Simulation summary

crystal  space group  system  method  remark  result
La2CoNiO6  R-3, rhombohedral  -  DFT (r2SCAN)  -  lattice constant a 5.478 Å; c-axis lattice parameter 13.10 Å
TiTaNbRu3  P4mm, tetragonal  -  DFT (r2SCAN)  -  lattice constant a 3.067 Å; c-axis lattice parameter 9.792 Å
ordered Sn0.25Ge0.75O2  Pmmm, orthorhombic  Al dopant on a Ge site (site 3 of 3), 1 out of 9  DFT (r2SCAN)  -  lattice constant a 2.959 Å; b 6.352 Å; c-axis lattice parameter 6.394 Å; average distance from the impurity site to the 6 nearest atoms 1.914 Å; atomic volume change ΔΩ/Ω0 -0.113 %
Ir5ZnAl4  P4/mmm, tetragonal  -  DFT (r2SCAN)  -  lattice constant a 2.991 Å; c-axis lattice parameter 14.99 Å; D_calc 14.05 g/cm3; mean NN distance 2.567 Å; closest atom–atom distance 2.539 Å
ordered In0.5Ga0.5P0.25As0.75  Pm, monoclinic  Mg dopant on a Ga site (next to 3 As and 1 P), Mg doping level: 25%  DFT (r2SCAN)  -  lattice constant a 5.894 Å; b 4.105 Å; c-axis lattice parameter 8.347 Å; average distance from the impurity site to the 4 nearest atoms 2.563 Å; atomic volume change ΔΩ/Ω0 1.923 %
Ba2LaTaO6  C2/m, monoclinic  Cl dopant on an O site (4-fold site), 1 out of 24  DFT (r2SCAN)  -  lattice constant a 10.64 Å; b 6.241 Å; c-axis lattice parameter 6.174 Å; mean shortest interatomic distance from the doping site 2.579 Å; atomic volume change ΔΩ/Ω0 2.020 %
MnAu9Ag2  P4/mmm  -  DFT (PBEsol)  not the ground state  lattice constant a 4.079 Å; c-axis lattice parameter 12.06 Å
Mg4Au3As  R-3m, rhombohedral  Ag dopant on an Au site (14-fold site), 1 out of 12  DFT (r2SCAN)  -  lattice constant a 4.639 Å; c-axis lattice parameter 23.29 Å; average distance from the impurity site to the 14 nearest atoms 3.051 Å; atomic volume change ΔΩ/Ω0 0.035 %
Zr6AuSn  Pm-3, cubic  Bi dopant on a Sn site, 1 out of 4  DFT (r2SCAN)  -  lattice constant a 5.572 Å; average distance from the impurity site to the 12 nearest atoms 3.152 Å; atomic volume change ΔΩ/Ω0 0.497 %
gallium antimonide  P42/mnm, tetragonal  -  DFT (r2SCAN)  -  lattice constant a 7.495 Å; c-axis lattice parameter 4.340 Å
TaW3S7Te  P3m1, trigonal  Cl dopant on a S site (site 3 of 7), 1 out of 28  r²SCAN+D3(BJ)  -  lattice constant a 3.251 Å; c-axis lattice parameter 25.05 Å; average distance from the impurity site to the 3 nearest atoms 2.506 Å; atomic volume change ΔΩ/Ω0 -0.155 %
Cs5AuAs2  R-3m  -  DFT (r2SCAN)  -  lattice constant a 6.249 Å; c-axis lattice parameter 28.55 Å
TlGeI3  Pnma  Pb substituting for Tl, 1 in 8  DFT (r2SCAN)  -  lattice constant a 10.44 Å; b 4.460 Å; c-axis lattice parameter 16.19 Å; average distance from the impurity site to the 8 nearest atoms 3.586 Å; atomic volume change ΔΩ/Ω0 0.386 %
rock-salt ScSe  Fm-3m  B substituting for Se, 1 in 16  DFT (r2SCAN)  -  lattice constant a 5.443 Å; average distance from the impurity site to the 6 nearest atoms 2.394 Å; atomic volume change ΔΩ/Ω0 -1.009 %
manganese selenide  R-3m, rhombohedral  As dopant on a Se site (site 1 of 2), 1 out of 12  DFT (PBEsol)  not the ground state  lattice constant a 3.710 Å; c-axis lattice parameter 26.17 Å; average distance from the impurity site to the 6 nearest atoms 2.552 Å; atomic volume change ΔΩ/Ω0 -1.401 %
MgZn2O3  Amm2, orthorhombic  -  r²SCAN+rVV10  -  lattice constant a 4.316 Å; b 3.450 Å; c-axis lattice parameter 17.89 Å